| formula | symmetry | measured | functional | result |
|---|---|---|---|---|
| YZnGa | P6_3/mmc | - | r2SCAN+rVV10 | volumetric mass density 6.25 g/cm3; E_compound − E_competing phases 24 meV per atom; cohesive energy (E_coh) 3.68 eV per atom; total density of states (TDOS) at EF 0.39 per eV per atom |
| CaZn2As2 | P-3m1 | density = 5.06 g/cm³ (CaAl2Si2 type, X-ray density, X-ray diffraction) | r2SCAN+rVV10 | volumetric mass density 5.19 g/cm3; E_compound − E_competing phases -96 meV per atom; cohesive energy (E_coh) 3.14 eV per atom |
| PbTm2S4 | Pnma | - | r2SCAN | volumetric mass density 6.71 g/cm3; E_compound − E_competing phases -8 meV per atom |
| PrGaO3 | R-3c | PrGaO3 (perovskite, Pnma): density = 7.399 g/cm³ (from unit-cell volume) | r2SCAN | volumetric mass density 7.38 g/cm3; E_compound − E_competing phases 7 meV per atom |
| Ca3Pb2Bi2O12 | R-3 | - | r2SCAN+rVV10 | volumetric mass density 7.06 g/cm3; cohesive energy (E_coh) 4.53 eV per atom |
| Ba2CuO2I | Pmmn | - | r2SCAN | volumetric mass density 4.59 g/cm3; E_compound − E_competing phases 20 meV per atom; cohesive energy (E_coh) 4.62 eV per atom |
| FeGaO2Cl2 | P2_1 | - | r2SCAN+U+rVV10 | volumetric mass density 3.18 g/cm3; E_compound − E_competing phases 76 meV per atom |
| MgPtP | Pnma | - | PBEsol | volumetric mass density 8.84 g/cm3; total density of states (TDOS) at EF 0.33 per eV per atom |
| Na3CaTaO5 | P-1 | - | r2SCAN | volumetric mass density 4.93 g/cm3; E_compound − E_competing phases 13 meV per atom; cohesive energy (E_coh) 5.41 eV per atom |
| SrLaGe | Pnma | - | r2SCAN | volumetric mass density 4.87 g/cm3; E_compound − E_competing phases 107 meV per atom; cohesive energy (E_coh) 3.82 eV per atom; total density of states (TDOS) at EF 0.65 per eV per atom |
| AcIr4B4 | P-1 | - | r2SCAN | volumetric mass density 13.81 g/cm3; E_compound − E_competing phases -29 meV per atom; cohesive energy (E_coh) 6.92 eV per atom; total density of states (TDOS) at EF 0.25 per eV per atom |
| Ra3ScPo2S3 | Fmm2 | - | r2SCAN+rVV10 | volumetric mass density 6.35 g/cm3; E_compound − E_competing phases 192 meV per atom; cohesive energy (E_coh) 4.40 eV per atom |